First-principles data

r²SCAN molecular dynamics gives the recoil ejection of MgCl from the surface of (100) surface of MgO, initially bare, where 0.7 O per nm² are each replaced by 2 Cl (one trajectory at a recoil energy of 15.18 eV, collective outward-normal kick to MgCl including bridging ligands, 4 Mg-O and 3 Cl-Mg surface bonds, Mg 2.45 Å below the highest atom, 1.41 nm² cell, 0 K) a rise of the MgCl (at 7.74 fs) of 0.540 Å, a rise of the MgCl (at 15.67 fs) of 1.06 Å, a rise of the MgCl (at 23.95 fs) of 1.56 Å, a rise of the MgCl (at 32.64 fs) of 2.04 Å, a rise of the MgCl (at 43.32 fs) of 2.56 Å and a rise of the MgCl (at 54.63 fs) of 3.03 Å.